DFT results

Q: What does LAK give for Rh2 Si3 Y3 (Cmcm, orthorhombic) (r2SCAN structure, axes a < b < c)?
A: The specific Sharvin conductance, (111) plane is 0.315 ×10¹⁵ S/m².

Q: What does LAK give for Mg2 Rh1 (I4/mmm, tetragonal) (remark: not checked against measurements)?
A: The specific Sharvin conductance, (001) plane is 0.650 ×10¹⁵ S/m², the specific Sharvin conductance, (100) plane is 0.554 ×10¹⁵ S/m², the specific Sharvin conductance, (110) plane is 0.486 ×10¹⁵ S/m², the specific Sharvin conductance, (101) plane is 0.547 ×10¹⁵ S/m², the specific Sharvin conductance, (111) plane is 0.506 ×10¹⁵ S/m² and the ballistic conductance per area, mean over all planes is 0.567 ×10¹⁵ S/m².

Task: estimate the DFT-PBEsol result for Nb3 Se4 (P6_3/m, hexagonal) (r2SCAN structure).
Answer: specific Sharvin conductance, (0001) plane 0.291 ×10¹⁵ S/m², specific Sharvin conductance, (10-10) plane 0.0655 ×10¹⁵ S/m², specific Sharvin conductance, (11-20) plane 0.0646 ×10¹⁵ S/m² and specific Sharvin conductance, (10-11) plane 0.271 ×10¹⁵ S/m²

Q: What does r2SCAN + spin-orbit coupling give for Ag2 Y1 (I4/mmm, tetragonal) (r2SCAN structure)?
A: The specific Sharvin conductance, (001) plane is 0.419 ×10¹⁵ S/m², the specific Sharvin conductance, (100) plane is 0.445 ×10¹⁵ S/m², the specific Sharvin conductance, (110) plane is 0.470 ×10¹⁵ S/m², the specific Sharvin conductance, (101) plane is 0.451 ×10¹⁵ S/m² and the specific Sharvin conductance, (111) plane is 0.467 ×10¹⁵ S/m².

Task: estimate the RPBE result for L12 ZrRh3 (Pm-3m) (remark: not checked against measurements).
Answer: specific Sharvin conductance, (001) plane 0.986 ×10¹⁵ S/m², specific Sharvin conductance, (110) plane 1.00 ×10¹⁵ S/m², specific Sharvin conductance, (111) plane 1.03 ×10¹⁵ S/m² and ballistic conductance per area, mean over all planes 1.01 ×10¹⁵ S/m²

Task: estimate the DFT-HSE06 result for Nb5 P4 Pd4 (I4/m, tetragonal) (r2SCAN structure).
Answer: specific Sharvin conductance, (001) plane 0.332 ×10¹⁵ S/m², specific Sharvin conductance, (100) plane 0.302 ×10¹⁵ S/m², specific Sharvin conductance, (110) plane 0.303 ×10¹⁵ S/m², specific Sharvin conductance, (101) plane 0.328 ×10¹⁵ S/m² and specific Sharvin conductance, (111) plane 0.323 ×10¹⁵ S/m²

Q: What does DFT-PBEsol give for Pd5InAs (P4/mmm) (r2SCAN structure)?
A: The specific Sharvin conductance, (001) plane is 0.265 ×10¹⁵ S/m², the specific Sharvin conductance, (100) plane is 0.197 ×10¹⁵ S/m², the specific Sharvin conductance, (110) plane is 0.209 ×10¹⁵ S/m², the specific Sharvin conductance, (101) plane is 0.218 ×10¹⁵ S/m² and the specific Sharvin conductance, (111) plane is 0.215 ×10¹⁵ S/m².

Task: estimate the DFT-PBEsol result for L12 Ni3Si (r2SCAN structure).
Answer: specific Sharvin conductance, (001) plane 0.257 ×10¹⁵ S/m², specific Sharvin conductance, (110) plane 0.289 ×10¹⁵ S/m² and specific Sharvin conductance, (111) plane 0.293 ×10¹⁵ S/m²

Task: estimate the DFT-r2SCAN result for Co1 Ga8 Lu2 (P4/mmm, tetragonal) (r2SCAN structure).
Answer: specific Sharvin conductance, (001) plane 0.340 ×10¹⁵ S/m², specific Sharvin conductance, (100) plane 0.601 ×10¹⁵ S/m², specific Sharvin conductance, (110) plane 0.631 ×10¹⁵ S/m², specific Sharvin conductance, (101) plane 0.581 ×10¹⁵ S/m² and specific Sharvin conductance, (111) plane 0.615 ×10¹⁵ S/m²

Q: What does DFT-r2SCAN give for Al1 Zr3 (Pm-3m, cubic) (r2SCAN structure)?
A: The specific Sharvin conductance, (001) plane is 0.515 ×10¹⁵ S/m², the specific Sharvin conductance, (110) plane is 0.514 ×10¹⁵ S/m² and the specific Sharvin conductance, (111) plane is 0.496 ×10¹⁵ S/m².

Task: estimate the DFT-r2SCAN result for B2 CuZn (remark: not checked against measurements).
Answer: specific Sharvin conductance, (001) plane 1.04 ×10¹⁵ S/m², specific Sharvin conductance, (110) plane 1.03 ×10¹⁵ S/m², specific Sharvin conductance, (111) plane 1.09 ×10¹⁵ S/m² and ballistic conductance per area, mean over all planes 1.05 ×10¹⁵ S/m²

Q: What does DFT-PBEsol give for In2 Zr1 (I4_1/amd, tetragonal) (r2SCAN structure)?
A: The specific Sharvin conductance, (001) plane is 0.284 ×10¹⁵ S/m², the specific Sharvin conductance, (100) plane is 0.361 ×10¹⁵ S/m², the specific Sharvin conductance, (110) plane is 0.362 ×10¹⁵ S/m², the specific Sharvin conductance, (101) plane is 0.358 ×10¹⁵ S/m² and the specific Sharvin conductance, (111) plane is 0.361 ×10¹⁵ S/m².

Task: estimate the DFT-r2SCAN result for β-LiPb (remark: not checked against measurements; the lattice has imaginary phonons at 295 K in one or more functionals).
Answer: specific Sharvin conductance, (001) plane 0.787 ×10¹⁵ S/m², specific Sharvin conductance, (110) plane 0.906 ×10¹⁵ S/m², specific Sharvin conductance, (111) plane 0.992 ×10¹⁵ S/m² and ballistic conductance per area, mean over all planes 0.898 ×10¹⁵ S/m²

Q: What does DFT-r2SCAN give for Cu2HfIn (Fm-3m) (remark: not checked against measurements)?
A: The specific Sharvin conductance, (001) plane is 0.558 ×10¹⁵ S/m², the specific Sharvin conductance, (110) plane is 0.591 ×10¹⁵ S/m², the specific Sharvin conductance, (111) plane is 0.631 ×10¹⁵ S/m² and the ballistic conductance per area, mean over all planes is 0.597 ×10¹⁵ S/m².

Q: What does DFT-HSE06 give for NiZnSb (F-43m) (r2SCAN structure)?
A: The specific Sharvin conductance, (001) plane is 0.750 ×10¹⁵ S/m², the specific Sharvin conductance, (110) plane is 0.741 ×10¹⁵ S/m² and the specific Sharvin conductance, (111) plane is 0.783 ×10¹⁵ S/m².

Q: What does r2SCAN + spin-orbit coupling give for CaAu5 (F-43m) (r2SCAN structure)?
A: The specific Sharvin conductance, (001) plane is 0.373 ×10¹⁵ S/m², the specific Sharvin conductance, (110) plane is 0.378 ×10¹⁵ S/m² and the specific Sharvin conductance, (111) plane is 0.380 ×10¹⁵ S/m².